Calculated properties

compound; symmetry; method; permittivity at 633 nm (ε1); permittivity at 633 nm (ε2)
ScCuAs2; P4/nmm; r²SCAN; 3.4; 18